Simulation summary

aqueous SiH2(OH)-GeH3 + OH⁻ reaction (Si–Ge cleavage, SiGe cluster model), 3 further explicit waters, etchant at 1 mol/L, associative path | ωB97M-V/SMD//B3LYP-D4 (remark: this method missed its lab check) | relative electronic energy of the product complex (separated reactants set to zero) -152.8 kJ mol⁻¹
reaction of the OH⁻ ion with Si(GeH3)2(OH)-H (a cluster model of SiGe) in water that breaks the Si-H bond, 3 further explicit waters, etchant at 1 mol/L, associative path | ωB97M-V/SMD//B3LYP-D4 (remark: this method missed its lab check) | relative electronic energy of the product complex (separated reactants set to zero) -130.5 kJ mol⁻¹